Computed values

Q: What does r²SCAN + transition-state theory with a kT/h prefactor give for Si dangling bond back-bonded to two N and one O near the Si₂N₂O/Si(001) interface (3.5 Å into the amorphous Si2N2O from interface 1, total charge 0, reaction: Si• + HCl → Si-Cl + H) (remark: one path at one site in one model; an end point may not be fully relaxed; more than one step, with one saddle converged; the products have a lower arrangement; not checked against measurements)?
A: The log10 of the zero-point-corrected reverse rate per second (at 125 °C) is 10.8 and the log10 of the zero-point-corrected reverse rate per second (at 400 °C) is 11.9.

Q: What does LDA give for SrTiO₃ (perovskite, 8 f.u. cell, 1 Na in place of Sr, 1 F in place of O) (lowest arrangement found, stress-free, space group Cm, pseudocubic axes a ≤ b ≤ c) (remark: the same calculation in PBEsol on the r2SCAN+rVV10 structure missed its lab check)?
A: The optical permittivity along a is 5.90, the optical permittivity along b is 6.13 and the optical permittivity along c is 6.13.

Task: estimate the HSE result for Al on Zn's site next to a vacancy of O in InGaZnO4 in P2/m (with its cations ordered, on the O site with 3 In + 1 Zn neighbours at a mean 2.12 Å, net spin 0 μB at charge +3 and 1 μB at charge +2) (remark: one charge is never the lowest (negative U); the pair isn't bound at some charges; such energies were too low in their lab check).
Answer: vertical photoionization energy (electron release from charge +2) 1.48 eV and vertical emission energy if radiative (hole capture at charge +2) 1.54 eV

Task: estimate the PBEsol ΔSCF on r²SCAN+rVV10 geometries result for a C atom (bonded to 3 H and O) of intact adsorbed SiMe3(OMe) on hydroxylated monoclinic HfO₂(1̄11) surface (2.3 terminal OH/nm², 2.3 bridging OH/nm²) (coverage 0.76 per nm²) (remark: not checked against measurements; at best metastable, as a reacted form is lower).
Answer: core-level C 1s binding-energy shift (relative to C bonded to 3 H and O in gaseous SiMe3(OMe)) -0.36 eV

Q: What does r²SCAN on r²SCAN+rVV10 geometries give for a C atom (in C5MoO5; bonded to O and Mo; one of 5 alike) of reacted Mo(CO)6 (split into C5MoO5 (on Ge) and CO (on Ge)) on bare Ge(100) p(2×2) surface with tilted dimers (coverage 0.78 per nm²) (remark: other products may be lower; less sure, as electrons probably drifted into a level that the hole pulls down)?
A: The Bader charge of C (with the core hole, counting its charge) is 0.25 e and the adsorbate's gain of Bader electrons with the core hole (which overstates the charge transfer) is 0.46.

Task: estimate the LAK + Boltzmann transport with a constant mean free path result for PbCdCa in No. 189 (r2SCAN structure) (remark: the same calculation in r2SCAN missed its lab check; a component's sign depends on the scattering that is assumed).
Answer: ordinary weak-field Hall coefficient at 295 K (negative if electron-like) (field along a) -26.7 ×10⁻¹⁰ m³/C, ordinary weak-field Hall coefficient at 295 K (negative if electron-like) (field along c) -23.6 ×10⁻¹⁰ m³/C and ordinary weak-field Hall coefficient at 295 K (negative if electron-like) (averaged over directions) -25.7 ×10⁻¹⁰ m³/C

Task: estimate the B2GP-PLYP-D3(BJ)//ωB97X-D3(BJ) result for gaseous GeMe2Cl (name: chlorodimethylgermanium) (remark: not checked against measurements).
Answer: vertical ionization energy 7.97 eV, adiabatic ionization energy 6.89 eV, vertical electron affinity 1.15 eV, adiabatic electron affinity 1.98 eV and anion vertical detachment energy 2.58 eV

Task: estimate the harmonic transition-state theory on rev-vdW-DF2 result for the reaction TiBr4* + SiCl3* → TiBr3* + SiBrCl3* on Si-terminated TiSi(210) (axes b < c < a) (remark: this method missed its lab check on barriers; close to its periodic image, so may depend on the cell's size; a lower path, on which other bonds change too, may exist; the barrier may be too low, as DFT didn't follow the whole path).
Answer: log10 of the forward rate constant in s⁻¹ (200 °C, per site at unit coverages) -7.0, log10 of the forward rate constant in s⁻¹ (300 °C, per site at unit coverages) -3.7, log10 of the forward rate constant in s⁻¹ (400 °C, per site at unit coverages) -1.4 and log10 of the backward rate constant in s⁻¹ (300 °C, per site at unit coverages) 9.3

Q: What does GGA-PBEsol give for the C54 TiSi2(001) / 4 atomic planes of bcc W(110) / C54 TiSi2(001) junction (listed from the bottom up, matched at 4:11:4 surface cells, strained by up to 2.2%, each crystal's close-packed rows turned from the last one's by 13° then 13°, with a the shortest axis and c the longest) (remark: the same calculation in r2SCAN missed its lab check; an idealized interface)?
A: The work of adhesion (between the W and the upper TiSi2) is 4.46 J/m².

Task: estimate the r²SCAN result for an O atom (bonded to 3 In; 3.78 Å from the defect) at interstitial H (charge +1; as a hydroxyl; nearest metals In at 2.6 Å, In at 2.7 Å, Zn at 2.7 Å, Zn at 2.8 Å and Zn at 3.0 Å) in a-InGaZnO (In:Ga:Zn = 2:1:2) (remark: such values missed their lab check; a learned potential made the glass).
Answer: quadrupole coupling C_Q of ¹⁷O 5.71 MHz and field-gradient asymmetry η 0.10

Task: estimate the ωB97M-V//r²SCAN+rVV10 result for the MoO₂Cl₂ + bare rutile SnO₂(110) system (coverage 0.78 per nm², intact) (remark: not checked against measurements; partly dissociated, with a bond stretched by over 18%; depends on the slab's thickness; at best metastable, as a reacted form is lower in r2SCAN+rVV10; a bond of the surface opens).
Answer: adsorption energy (negative if bound) -2.03 eV

Task: estimate the rev-vdW-DF2//r²SCAN+rVV10 result for HfCl4 adsorbed on a full inhibitor layer of dichlorodimethylsilane (bound by SiMe2Cl2 + H* → SiC2H6Cl* + HCl; 2.6 per nm²), less one molecule per cell, on amorphous Si₃N₄ with 4.3×10¹⁴ cm⁻² NH₂ and 4.3×10¹⁴ cm⁻² NH (1.16 nm² cell) (remark: not checked against measurements; one patch of a glass that a learned potential made; the slab has a lower form).
Answer: molecular adsorption energy (negative if bound) -1.39 eV

Task: estimate the optB88-vdW//r²SCAN+rVV10 result for the reaction [C2H2O2]H* + RuO4 → [C2H2O2]ORuO2(OH)* at a full inhibitor layer of acetic acid (bound by AcOH → C2H3O2* + ½ H2; 7.6 per nm²) on bare Ru(0001) surface (1.57 nm² cell) (remark: not checked against measurements).
Answer: reaction energy (from the separated reactants to the adsorbed products) -0.97 eV

Q: What does HSE06+rVV10 on r²SCAN+rVV10 geometries give for isolated Sr atom on a suspended pristine 1T-SnS₂ monolayer (remark: the same calculation in r2SCAN+rVV10 missed its lab check)?
A: The binding energy (at its deepest site, against the free atom, positive if bound) is 4.31 eV and the energy relative to the free atom (at the transition state for passing through) is -1.38 eV.

Task: estimate the DD-PBE0 on HSE06 geometries result for Zn_Al in α-alumina in No. 167 (charge +1, spin 1, about C3 symmetry, nucleus: Zn with 6 O at 1.93 to 2.08 Å, part of the defect, 2.08 Å from the atom with the most spin) (remark: the isotropic part lacks core polarization).
Answer: isotropic ⁶⁷Zn hyperfine coupling a -74.7 MHz and axial ⁶⁷Zn hyperfine coupling b (A∥ = a + 2b) -0.39 MHz

Q: What does r²SCAN+rVV10//rev-vdW-DF2 give for the splitting of surface-bound NH₃ into surface-bound NH₂ and H on the molybdenum (110) surface already carrying 1.7 cyclopentadienyl ligands per square nanometer (1.75 nm² cell) (remark: not checked against measurements)?
A: The reaction energy (each species adsorbed separately) is -1.02 eV.

Task: estimate the CCSD(T)//ωB97X-D3(BJ) result for the oxidative addition reaction RhCl(CO) + HI → RhHClI(CO) in the gas phase (remark: the same calculation in ωB97M-V missed its lab check on transition metals' reaction enthalpies).
Answer: reaction enthalpy at 298 K -151.1 kJ/mol

Task: estimate the rev-vdW-DF2//PBE0-D3(BJ) result for the gas-phase reaction Ni(acac)2 → Ni(acac) + acac (acac: acetylacetonate) (remark: not checked against measurements; a ground state's spin is unsure).
Answer: reaction enthalpy at 298 K 387.7 kJ/mol

Q: What does r²SCAN-D4/SMD//B3LYP-D4 give for the aqueous reaction H2O + H14Si9 (SMILES [SiH2]1[SiH]2[SiH2][SiH]3[SiH2][SiH]1[SiH2][SiH]3[SiH2]2) → H14OSi9 (SMILES O[Si]12[SiH2][SiH]3[SiH2][SiH]([SiH2][SiH]1[SiH2]3)[SiH2]2) + H2 (undissociated molecules at 1 mol/L in pure water, no explicit solvent) (remark: checked against only a few measurements)?
A: The Gibbs energy of reaction at 25 °C is -42.4 kJ/mol.

Task: estimate the DD-PBE0 result for amorphous indium gallium zinc oxide with In:Ga:Zn = 10:1:1 (remark: a learned potential made the glass).
Answer: electronic dielectric constant 4.00

Q: What does r²SCAN+rVV10 give for a free-standing (011) film of 5 cation layers cut from monoclinic (P21/c) Hf0.5Zr0.5O2 (Hf and Zr in alternate planes, bare) (remark: the same calculation in HSE06 missed its lab check; the k-mesh can miss a band edge)?
A: The ionisation energy (from the bulk band edge, face with the higher vacuum level) is 6.74 eV and the ionisation energy (from the bulk band edge, face with the lower vacuum level) is 6.35 eV.

Task: estimate the transition-state theory on rev-vdW-DF2//r²SCAN+rVV10 result for the reaction H* + H* → H2(g) (recombinative desorption) at two neighbouring top atoms (Si-H and Si-H) on hydrogen-terminated 4H-SiC(0001) surface (0.98 nm² cell) (remark: r2SCAN+rVV10 missed its lab check on barriers; a spin crossing wasn't calculated).
Answer: log10 of the rate constant of crossing the barrier in s⁻¹ (1100 °C) 4.2, log10 of the rate constant of crossing the barrier in s⁻¹ (1350 °C) 6.0 and log10 of the rate constant of crossing the barrier in s⁻¹ (1600 °C) 7.3

Q: What does transition-state theory on r²SCAN+rVV10 (no better than guessing on published processes) give for the initial uptake of methoxo(methyl)bis(methylcyclopentadienyl)hafnium after the inhibitor trimethoxy(propyl)silane (100 Pa; a layer with a one-molecule gap in each cell wherever it stays) on clean tungsten (110) versus OH-terminated amorphous SiO₂ (4.1 OH/nm²) (precursor at 10 Pa) (remark: this method missed its lab check on sticking probabilities; first steps on ideal surfaces, not a film's selectivity; one patch of a glass that a learned potential made; the reference surface relaxed to a lower form; the slab has a lower form; this approach missed its lab check on selectivity)?
A: The log10 of the uptake rate on W(110) over that on SiO2 (150 °C) is 0.1.

Q: What does CCSD(T)//ωB97X-D3(BJ) give for the gas-phase dissociative ionization e⁻ + ZnEt2 → ZnEt⁺ + C2H5 + 2 e⁻ (remark: not checked against measurements)?
A: The thermochemical threshold energy at 0 K is 9.88 eV.